Simulation summary

SCAN gives CuZr in R-3m a mean density of states in a window of roughly ±0.2 eV centred on EF of 1.031 states/eV per atom and a mean Fermi velocity ⟨vF⟩ of 4.067 10⁵ m/s.
LDA+SOC gives C2 Nb1 V1 in P4/mmm, #123 a mean density of states in a window of roughly ±0.2 eV centred on EF of 0.524 states/eV per atom and a mean Fermi velocity ⟨vF⟩ of 4.971 10⁵ m/s.
LDA predicts that Hg3 Sb1 in Pm-3m, #221 (constrained to the In3Sb lattice) (remark: doubtful) has a mean density of states in a window of roughly ±0.2 eV centred on EF of 0.573 states/eV per atom and a mean Fermi velocity ⟨vF⟩ of 8.007 10⁵ m/s.
revTPSS predicts that TaNbAsP in Pmm2 (+1.5% biaxial strain in the (001) plane, other dimensions held) (remark: doubtful) has a mean density of states in a window of roughly ±0.2 eV centred on EF of 0.104 states/eV per atom.
PBE gives Fe1 Hf1 O6 Sr2 in Fm-3m, #225 a mean density of states in a window of roughly ±0.2 eV centred on EF of 0.341 states/eV per atom, a spin polarisation in the vicinity of the Fermi level of -100 % and a largest local magnetic moment (spin contribution) of 1.636 μ_B.
PBEsol gives fcc Fe in Fm-3m, #225 (remark: not the ground state) a mean density of states in a window of roughly ±0.2 eV centred on EF of 1.611 states/eV per atom, a mean Fermi velocity ⟨vF⟩ of 3.673 10⁵ m/s, a spin polarisation in the vicinity of the Fermi level of 3.06 % and a largest local magnetic moment (spin contribution) of 0.885 μ_B. In experiments on it, the ordered moment is 0.7 μB (fcc, for Fe, metastable fcc phase).
PBEsol+SOC predicts that rock-salt TiN has a mean density of states in a window of roughly ±0.2 eV centred on EF of 0.420 states/eV per atom.
PBE predicts that NaW7 in P-4m2 (+3% biaxial strain in the (110) plane) has a mean density of states in a window of roughly ±0.2 eV centred on EF of 0.643 states/eV per atom, an E_strain of 22.88 meV per atom and a ⟨σ∥⟩ (tension positive) of 7.394 GPa.
PBE predicts that Ga1 Ni2 Ru1 in Fm-3m, #225 (at 4 GPa) has a mean density of states in a window of roughly ±0.2 eV centred on EF of 1.411 states/eV per atom, a mean Fermi velocity ⟨vF⟩ of 1.602 10⁵ m/s, a spin polarisation in the vicinity of the Fermi level of -45.36 % and a largest local magnetic moment (spin contribution) of 0.619 μ_B.
LDA (VWN) predicts that Ge1 Sb2 Te4 in R-3m, #166 has a mean density of states in a window of roughly ±0.2 eV centred on EF of 0.315 states/eV per atom.
r2SCAN+rVV10 gives C1 Se2 Ti2 in I4/mmm, #139 (at 6 GPa) (remark: doubtful) a mean density of states in a window of roughly ±0.2 eV centred on EF of 0.302 states/eV per atom.
PBE predicts that Li1 Mg2 Sn1 in Cm, #8 ([100], [010] shear strain component = +3%) has a mean density of states in a window of roughly ±0.2 eV centred on EF of 0.330 states/eV per atom and a mean Fermi velocity ⟨vF⟩ of 8.963 10⁵ m/s.
PBE gives Hf1 N2 V1 Zr2 in Amm2, #38 (constrained to the HfZr2TiN2 lattice) a mean density of states in a window of roughly ±0.2 eV centred on EF of 0.521 states/eV per atom.
PBE gives Ir3Pb2Se2 in R-3m a mean density of states in a window of roughly ±0.2 eV centred on EF of 0.316 states/eV per atom.
vdW-DF-cx predicts that Co2 Fe5 Ni2 Pd1 in P4/mmm, #123 (at 6 GPa) has a mean density of states in a window of roughly ±0.2 eV centred on EF of 1.159 states/eV per atom, a spin polarisation in the vicinity of the Fermi level of -74.83 % and a largest local magnetic moment (spin contribution) of 2.830 μ_B.
r2SCAN predicts that C1 Ga2 N1 Ti4 in P-3m1, #164 has a mean density of states in a window of roughly ±0.2 eV centred on EF of 0.399 states/eV per atom.